Calculated properties

Q: What does TASK give for missing O atom near the interface of a SiO₂ film on Si(110) (interface 1, depth 2.4 Å into a-SiO₂, 2 silicon neighbors) (remark: one site in one model; not converged with the cell's size; the same calculation in HSE06 missed its lab check)?
A: The U_eff (q = +1) is -2.75 eV.

Q: What does TASK give for V_O near the a-ZrO₂/a-Al₂O₃ interface (0.0 Å deep in the a-Al₂O₃ layer measured from interface 1, bonded to 2 Al and 1 Zr) (remark: one site in one model; not converged with the cell's size; an unsure charge correction; a lower structure may be missing; the same calculation in HSE06 missed its lab check)?
A: The U_eff (q = +1) is -1.41 eV.

Task: estimate the TASK result for O interstitial near the amorphous Al₂O₃/amorphous InGaZnO₄ interface (4.4 Å inside a-InGaZnO₄ from interface 1, coordinated by 2 O (q = +2) or by 2 Ga and 1 Zn (q = -2)) (remark: one site in one model; the defect moves or rebonds away from this site; not converged with the cell's size; its depth differs with its charge; the same calculation in HSE06 missed its lab check).
Answer: U_eff (q = 0) 0.93 eV

Task: estimate the HISS result for O interstitial near the amorphous HfO₂/amorphous SiO₂ interface (site in a-HfO₂ at 3.4 Å from interface no. 2, bound to 2 O in the +2 state and to 4 Hf in the -2 state) (remark: one site in one model; not converged with the cell's size; its depth differs with its charge; the same calculation in HSE06 missed its lab check).
Answer: U_eff (q = +1) -1.24 eV